Computed values

DFT-r2SCAN run on Ca2Co3Ga9 (C2/c, no. 15) finished: density of electronic states at ε_F = 0.38 per eV per atom
DFT-r2SCAN run on Sc5ZrIr6 (Immm) finished: density of electronic states at ε_F = 0.53 per eV per atom
DFT-r2SCAN run on Ba2In3Ga4Ge (P-4m2, no. 115) finished: density of electronic states at ε_F = 0.27 per eV per atom
DFT-r2SCAN run on Ba2Au4Ga3Si (P-4m2, no. 115) finished: density of electronic states at ε_F = 0.55 per eV per atom
DFT-r2SCAN run on Sr3IrZn (Pmmn, no. 59) finished: density of electronic states at ε_F = 0.57 per eV per atom
DFT-r2SCAN run on Zr3As (P4_2/n, no. 86) finished: density of electronic states at ε_F = 0.68 per eV per atom
DFT-r2SCAN run on SrYZn2 (P4/mmm, no. 123) finished: density of electronic states at ε_F = 0.73 per eV per atom
DFT-r2SCAN run on Y3Pt4Sn4 (Immm) finished: density of electronic states at ε_F = 0.40 per eV per atom
DFT-r2SCAN run on TiCr2Mn (F-43m, no. 216) finished: density of electronic states at ε_F = 0.78 per eV per atom
DFT-r2SCAN run on anti-ThCr2Si2-type Gd2BiO2 finished: density of electronic states at ε_F = 0.13 per eV per atom
DFT-r2SCAN run on YMg2Au4Zn (R-3m, no. 166) finished: density of electronic states at ε_F = 0.41 per eV per atom
DFT-r2SCAN run on SrCu2Au10 (Fmmm, no. 69) finished: density of electronic states at ε_F = 0.24 per eV per atom